DFT results

| Compound | Space group | Theory | Bulk modulus [GPa] |
|---|---|---|---|
| NaNbSiO5 | P21/c | r²SCAN+rVV10 | 94 |